Calculated properties

## ZnAl₄O₇ in C2/c, neutral O vacancy (site 2 of 4), 48-atom cell
M06-SX results
calculated largest energy gap near the Fermi level: 4.598 eV
calculated energy gap between occupied and unoccupied states: 4.598 eV

## TaPtS₂Se₂ in P3m1, Fe-on-Ta substitution, 1 in 4
vdW-DF-cx results
remark: doubtful: it includes the strain energy of another functional's geometry
substitution energy: 1.7 eV

## CaSn2 in R-3m
MS0 results
calculated band gap Eg: 0.0 eV

## PbSn₄S₅ in I4
DFT-r2SCAN results
orientationally averaged effective hole mass (harmonic average): 0.368 m0

## InSnTe in R-3m, 2D sheet, 1 layer
HSE06+D3(BJ) results
IP: 5.1 eV

## Ni2AuIn in P4/mmm
r2SCAN+rVV10 results
remark: doubtful: the average over energy may be far from the value at the Fermi level itself, and can even change the other way
near-Fermi-level density of states (DOS, window half-width ≈ 0.4 eV): 0.540 states/eV per atom

## HgZn₂S₂Se in P3m1, Mg-on-Hg substitution, 1 in 4
r2SCAN0 results
calculated largest energy gap near the Fermi level: 2.916 eV
calculated energy gap between occupied and unoccupied states: 2.916 eV

## La₂RhAu₃Zn₄ in P-4m2, neutral Zn antisite on the Au site (4-fold site), 30-atom cell
DFT-PBEsol results
near-Fermi-level density of states (DOS, window half-width ≈ 0.4 eV): 0.596 states/eV per atom

## TiPdIn, (10-10)-cut slab, about 8 Å thick, with Ga for the outermost In
TM results
near-Fermi-level density of states (DOS, window half-width ≈ 0.2 eV): 0.925 states/eV per atom

## Hg₃S₂Se in P3m1
PET-OMat-S+D3(BJ) (machine-learned potential) results
elastic stiffness c44: 12.87 GPa
Hill-averaged Poisson ratio: 0.366
aggregate compressional wave velocity VP: 3.082 km/s
transverse wave speed cT in a polycrystalline solid: 1.418 km/s
θD from the mean sound velocity: 158.3 K

## Bi₂S₂Se in Immm
PET-MAD-S 1.6+D3(BJ) (machine-learned potential) results
formation energy: -0.4 eV/atom

## antiperovskite MgCo₃C in Pm-3m, Pb-on-Mg substitution, 1 in 8
DFT (LDA) results
remark: doubtful
near-Fermi-level density of states (DOS, window half-width ≈ 0.4 eV): 1.095 states/eV per atom
M_tot per cell: 4.918 μ_B

## K₃NaZn₂Sn₂ in Pm, neutral Na vacancy, 32-atom cell
DFT-r2SCAN results
average displacement of first-nearest-neighbor atoms away from the defect site: -0.040 Å
greatest distance moved by any host atom: 0.780 Å

## Mg₂RuGa in P6₃/mmc
PET-OMAD-S (machine-learned potential) results
V/N: 17 Å³/atom

## PdZn₇ in Fm-3m, neutral O at an interstitial site, 32-atom cell, Pd-rich
MACE-MPA-0 (machine-learned potential) results
defect formation energy: -1.6 eV

## Hf₄TaSSe₉ in P1, neutral Hf vacancy (site 2 of 4), 30-atom cell
r2SCAN+D3(BJ) results
remark: doubtful: the cell, or its vacuum, may be too small for this result
near-Fermi-level density of states (DOS, window half-width ≈ 0.4 eV): 0.107 states/eV per atom